{"formula": "copper at the Σ5 (210)[001] symmetric tilt grain boundary in bcc tungsten", "case": "one solute per 0.90 nm² of boundary area", "xc": "GGA-PBEsol", "remark": "the same calculation in r2SCAN missed its lab check", "energy change on moving the solute from a substitutional site in bulk W to the most stable segregation site [eV]": -1.57}